DFT (LDA) run on Ti2SnPtS8 (No. 156), neutral platinum-on-titanium antisite defect (site 1 of 2), 36-atom cell, from the pure elements (remark: doubtful: it includes the strain energy of another functional's geometry) finished: ΔEf = 3.46 eV
DFT-r2SCAN run on In3Se2 (No. 43), neutral selenium-on-indium antisite defect (5-fold site), 30-atom cell, In-rich finished: ΔEf = 0.69 eV
MACE-MPA-0 (machine-learned potential) run on Ta2NbCr5N4 (No. 99), neutral nitrogen vacancy (next to 1 Cr, 4 Nb and 1 Ta), 48-atom cell, from the pure elements finished: ΔEf = 2.18 eV
MACE-MPA-0 (machine-learned potential) run on Pt2GeSi (No. 11), neutral silicon-on-platinum antisite defect (site 2 of 2), 32-atom cell, from the pure elements finished: ΔEf = 2.46 eV
DFT-r2SCAN run on Ca3LaZn8 (No. 143), neutral calcium vacancy (next to 3 Ca, 1 La and 12 Zn), 36-atom cell, from the pure elements finished: ΔEf = 1.18 eV
HSE06+D3(BJ) run on BiInTe3 (No. 2), neutral bismuth-on-tellurium antisite defect (next to 3 Bi), 30-atom cell, from the pure elements (remark: doubtful: it includes the strain energy of another functional's geometry) finished: ΔEf = 1.23 eV
DFT (LDA) run on Y6As2PS3 (No. 2), neutral yttrium vacancy (next to 3 As and 3 S), 36-atom cell, from the pure elements (remark: doubtful: it includes the strain energy of another functional's geometry) finished: ΔEf = 3.36 eV
rVV10 run on TiSnSe2Te2 (No. 10), neutral selenium vacancy, 24-atom cell, from the pure elements finished: ΔEf = 0.91 eV
DFT-PBEsol run on MoFe4Pt (No. 216), neutral iron-on-platinum antisite defect, 24-atom cell, from the pure elements (remark: doubtful) finished: ΔEf = 1.03 eV
DFT-r2SCAN run on LiBa3Nb2O9 (No. 164), neutral barium vacancy (site 1 of 2), 45-atom cell, from the pure elements finished: ΔEf = 10.41 eV
PET-OMAD-S+D3(BJ) (machine-learned potential) run on Zr2Sn2S7Se (No. 6), neutral sulfur vacancy (site 5 of 5), 24-atom cell, from the pure elements finished: ΔEf = 1.91 eV
DFT (LDA) run on LaPtSb (P63mc), neutral Sb vacancy, 24-atom cell, from the pure elements (remark: doubtful: it includes the strain energy of another functional's geometry) finished: ΔEf = 3.62 eV
DFT-PBEsol run on Sn3Si4Ge7 (No. 44), neutral tin vacancy (site 3 of 3), 28-atom cell, from the pure elements finished: ΔEf = 2.44 eV
BEEF-vdW run on Mg2Ir5ZnB2 (No. 127), neutral boron-on-magnesium antisite defect, 40-atom cell, from the pure elements (remark: doubtful: it includes the strain energy of another functional's geometry) finished: ΔEf = 3.13 eV
r²SCAN+D3(BJ) run on IrGaO4 (No. 109), neutral oxygen interstitial, 24-atom cell, from the pure elements finished: ΔEf = 3.32 eV
DFT-PBEsol run on Au5Ag (No. 38), neutral gold vacancy (site 2 of 5), 36-atom cell, Ag-rich finished: ΔEf = 0.70 eV
optB88-vdW run on ScZrIrAg (F-43m), neutral Sc-on-Ag antisite, 32-atom cell, from the pure elements (remark: doubtful: it includes the strain energy of another functional's geometry) finished: ΔEf = 0.61 eV
r²SCAN+D3(BJ) run on CsLi2YBr6 (No. 1), neutral bromine vacancy (site 4 of 6), 30-atom cell, from the pure elements (remark: doubtful: it includes the strain energy of another functional's geometry) finished: ΔEf = 4.53 eV
PET-OMat-S (machine-learned potential) run on Ga4PAs3 (No. 156), neutral gallium vacancy (site 4 of 8), 48-atom cell, from the pure elements finished: ΔEf = 3.90 eV
r²SCAN+SOC run on Zr8Ge2C3N3 (No. 164), neutral germanium-on-nitrogen antisite defect (site 2 of 2), 48-atom cell, from the pure elements finished: ΔEf = 4.60 eV
DFT-r2SCAN run on In3Ga2Al3As8 (No. 16), neutral indium vacancy (site 2 of 3), 32-atom cell, from the pure elements finished: ΔEf = 3.95 eV
PET-OMat-S (machine-learned potential) run on Sc4BiS2 (P21/m), neutral Bi-on-Sc antisite (4-fold site), 28-atom cell, from the pure elements finished: ΔEf = 3.14 eV
DFT-PBEsol run on Ti2ZnO (P21/m), neutral Ti interstitial, 32-atom cell, from the pure elements finished: ΔEf = 1.91 eV
PET-OMat-S (machine-learned potential) run on IrPdNi2Si2 (No. 99), neutral palladium-on-silicon antisite defect (next to 1 Ir, 4 Ni and 4 Pd), 24-atom cell, from the pure elements finished: ΔEf = 3.48 eV